First-principles data

1. BiRhBr6 [C2]: r2SCAN+rVV10 per-atom electron population of the occupied Bi(6s) states 2.0, centre of gravity of the occupied Bi 6s states with respect to the top of the valence band -9.92 eV, per-atom electron population of the occupied Bi(6p) states 2.0, per-atom electron population of the occupied Rh(4d) states 7.8, centre of gravity of the occupied Rh 4d states with respect to the top of the valence band -2.26 eV, per-atom electron population of the occupied Br(4p) states 5.3
2. BaBeFO4P [Cc, No. 9]: r2SCAN shifted to the HSE06 gap long-wavelength refractive index 1.64, clamped-ion dielectric permittivity ε(∞) 2.68, refractive index n (λ = 589 nm) 1.65, long-wavelength Δn 0.008, birefringence at 589 nm 0.009, Abbe's number 83 [expt.: BaBeFO4P (babefphite, I41/amd): refractive index 1.632 (at 589 nm, along c)]
3. F6MgTa [P-1, No. 2]: r2SCAN C11 39.1 GPa, C12 -21.8 GPa, C13 12.2 GPa, C22 57.0 GPa, C23 19.9 GPa, C33 80.4 GPa
4. HfTi2Bi [P4/mmm]: r2SCAN hafnium electric field gradient (V_zz) 22.8 ×10²¹ V/m², η of the EFG at Hf 0.00, absolute value of eQV_zz/h at the hafnium nucleus 1860 MHz, highest Hf NQR frequency 399 MHz, titanium electric field gradient (V_zz) -2.19 ×10²¹ V/m², η of the EFG at Ti 0.00
5. AgF12V2 [P-1, No. 2]: r2SCAN+rVV10 shifted to the HSE06 gap long-wavelength refractive index 1.79, clamped-ion dielectric permittivity ε(∞) 3.20, refractive index n (λ = 589 nm) 1.84, long-wavelength Δn 0.112, birefringence at 589 nm 0.128, Abbe's number 19
6. Fe2O18Se6Sr3 [R-3c, No. 167]: r2SCAN+U Pugh's ratio B/G 1.93, longitudinal speed of sound 4.60 km/s, transverse elastic wave velocity v_t 2.55 km/s, mean acoustic wave velocity 2.84 km/s, Debye temp. 341 K, lower limit of lattice thermal conductivity 0.88 W/(m K)
7. CsRu2As2 [I4/mmm]: r2SCAN DOS(E_F) 0.56 per eV per atom
8. CsRbAg2HfTe4 [P2]: r2SCAN+rVV10 E_f -0.88 eV per atom
9. CdSb2S4 [C2/m]: r2SCAN+rVV10 shifted to the HSE06 gap calculated E_onset − E_g 0.40 eV, threshold energy for direct absorption of 10 per micrometer 2.73 eV, direct absorption coefficient at 589 nm 0.00 per μm, theoretical maximum power conversion efficiency of a 0.5 μm thick solar cell from direct absorption 13.8 %
10. Ag2AsMnS4 [I-4, No. 82]: r2SCAN net spin moment 0.50 Bohr magnetons per atom
11. CsEuInTe3 [Cmcm, No. 63]: r2SCAN+rVV10 net spin moment 0.00 Bohr magnetons per atom
12. KAcPdO3 [C2/m]: r2SCAN average partial charge on potassium by Bader partitioning 0.82 e, average partial charge on palladium by Bader partitioning 0.74 e, average partial charge on actinium by Bader partitioning 2.21 e, average partial charge on oxygen by Bader partitioning -1.26 e
13. Li5PaS5 [C2/m, No. 12]: r2SCAN calculated band gap 2.10 eV
14. Mg2NbPd3Sb3 [Cc, No. 9]: r2SCAN hole effective mass along a direction 13° from [101] 0.66 m₀, m_h* (∥ b) 0.69 m₀, hole effective mass along a direction 13° from [10−1] 0.95 m₀
15. BaF12Rb2Zn3 [R-3m, No. 166]: r2SCAN bare plasma frequency ω_pl 0.87 eV, Fermi velocity v_F (rms) 1.45 ×10⁵ m/s, electrical resistivity times electron MFP 99.2 ×10⁻¹⁶ Ω m², smallest principal plasma frequency 0.10 eV, maximum Drude plasma frequency 1.06 eV, ρλ product along the best axis 66.4 ×10⁻¹⁶ Ω m²
16. C2LuNi [Amm2, No. 38]: r2SCAN lutetium electric field gradient (V_zz) -4.59 ×10²¹ V/m², η of the EFG at Lu 0.26, absolute value of eQV_zz/h at the lutetium nucleus 387 MHz, highest Lu NQR frequency 82.4 MHz, nickel electric field gradient (V_zz) -0.68 ×10²¹ V/m², η of the EFG at Ni 0.78
17. BrCs3HI [P21/m, No. 11]: r2SCAN+rVV10 shifted to the HSE06 gap long-wavelength refractive index 1.70, clamped-ion dielectric permittivity ε(∞) 2.90, refractive index n (λ = 589 nm) 1.74, long-wavelength Δn 0.012, birefringence at 589 nm 0.013, Abbe's number 26
18. troilite (FeS) [P-62c]: r2SCAN per-atom electron population of the occupied Fe(3d) states 6.5, centre of gravity of the occupied Fe 3d states with respect to the top of the valence band -3.06 eV, per-atom electron population of the occupied S(3p) states 4.9, centre of gravity of the occupied S 3p states with respect to the top of the valence band -4.12 eV
19. BaBiBSe4 [C2/m]: r2SCAN+rVV10 barium electric field gradient (V_zz) 2.92 ×10²¹ V/m², η of the EFG at Ba 0.48, absolute value of eQV_zz/h at the barium nucleus 16.7 MHz, highest Ba NQR frequency 8.65 MHz, bismuth electric field gradient (V_zz) -43.0 ×10²¹ V/m², η of the EFG at Bi 0.43
20. CaMg2 [I4/mmm]: r2SCAN unscreened free-electron (Drude) plasma energy 5.68 eV, lowest bulk plasmon energy 9.97 eV, quasi-static Q_LSPR (−ε_1/ε_2) at 633 nm 1.5, absorptance averaged over the solar spectrum in the opaque limit 23 %, light transmittance τ_v of a 10 nm layer 34 %, width of the photon-energy range with hyperbolic dispersion 0.00 eV
21. GaMn7N2 [P4/mmm, No. 123]: r2SCAN volume 12.5 Å³ per atom
22. Au2GaSnSr [I-4m2, No. 119]: r2SCAN absolute value of eQV_zz/h at the gallium nucleus 14.2 MHz, highest Ga NQR frequency 7.11 MHz, tin electric field gradient (V_zz) -10.6 ×10²¹ V/m², η of the EFG at Sn 0.00
23. Ba2HfNpO6 [C2/m, No. 12]: r2SCAN E_f -3.53 eV per atom
24. Al4AuCo3 [P4/mmm, No. 123]: r2SCAN (ρλ)_max (worst transport axis) 14.3 ×10⁻¹⁶ Ω m², charge-current spin polarization P_j 68 %